BiBaSbO4 (C2/m)
functional: rev-vdW-DF2
ΔH_f: -1.94 eV atom⁻¹

Cr7Nb6 (R-3m)
functional: r2SCAN
V/N: 14.7 Å³ per atom

AuAg3Y2Mg2 (I4mm)
functional: LDA
remark: doubtful: it includes the strain energy of another functional's geometry
ΔH_f: -0.40 eV atom⁻¹

3C-silicon carbide, Au atom occupying a Si lattice site (Au_Si), sublattice concentration 1/27
functional: LDA
remark: doubtful
total magnetic moment per cell: 0.002 μB
largest on-site spin moment: 0.000 μB

CrTi2MoN4 (P3m1), (11-20) surface, 5.6 Å film
functional: HISS
theoretical bandgap energy: 0.00 eV

GaInSe3 (Cmc2_1)
functional: N12
effective mass of electrons: 0.12 m_0

MnCuRbTe2 (Imm2), neutral Mn monovacancy (V_Mn), 30 atoms per supercell
functional: SOGGA
total magnetic moment per cell: 3.002 μB
largest on-site spin moment: 3.957 μB

Sn5Nb (Pmma), vanadium atom occupying a Nb lattice site, sublattice concentration 1/4
functional: r2SCAN
energy of substitution: 0.54 eV

GaMg2 (P-62c), Sn atom occupying a Mg lattice site (Sn_Mg) (13-fold site), with 4.17% tin
functional: r2SCAN
electronic density of states near the Fermi level (within about 0.4 eV): 0.323 states/eV per atom

LaGa6 (P4/nbm), (101) surface, 11.8 Å film
functional: HSE06
work function: 4.18 eV

CuFr2F6 (Fm-3m), Ag atom occupying a Cu lattice site (Ag_Cu), sublattice concentration 1/4
functional: r²SCAN-L
total magnetic moment per cell: 4 μB
largest on-site spin moment: 0.551 μB

YLaGeSe (R3m), (11-20)-oriented surface, 8.4-Å-thick slab
functional: LDA
remark: doubtful
work function: 3.56 eV

inverse spinel nickel gallate (Imma), N atom occupying an O lattice site (N_O) (next to 3 Ga and 1 Ni), sublattice concentration 1/16
functional: WC
remark: not the ground state
total magnetic moment per cell: 7 μB
largest on-site spin moment: 1.555 μB

CuAu4 (I4/mmm)
functional: PBEsol
bulk modulus K: 174 GPa

Rh2CaGe2 (I4/mmm)
functional: PBEsol
electronic density of states near the Fermi level (within about 0.2 eV): 0.318 states/eV per atom

NiPt3Ca2Si4 (P-4m2), neutral Si monovacancy (V_Si) (site 3 of 3), 30 atoms per supercell
functional: HSE06
electronic density of states near the Fermi level (within about 0.4 eV): 0.338 states/eV per atom